First-principles data

Task: estimate the r²SCAN+rVV10 result for orthorhombic InGaN2 (100) [wurtzite (11-20)] on top of rhombohedral NaHoS2 (10-14).
Answer: interfacial work of separation 1.95 J/m^2, shortest interatomic distance across the interface 2.25 Å and dipole potential step across the interface 0.382 eV

Q: What does r²SCAN+rVV10 give for Im-3m W(110) on P21/c LaVO4(011) (remark: this method failed a lab check: work of separation)?
A: The interfacial work of separation is 1.12 J/m^2.

Q: What does r²SCAN+rVV10 give for Y2SiO5 (−111) with a Cu (001) overlayer (remark: this method failed a lab check: a work of adhesion's change between two substrates)?
A: The interfacial work of separation is 1.06 J/m^2, the work of adhesion (lesser of the work of separation and twice the metal surface energy) is 1.06 J/m^2 and the equilibrium contact angle is 119 degrees.

Q: What does r²SCAN+rVV10 give for cubic Rh (111) on top of trigonal PdTe2 (0001)?
A: The interfacial work of separation is 2.51 J/m^2, the shortest interatomic distance across the interface is 2.50 Å and the work function difference (Rh minus PdTe2) is 0.377 eV.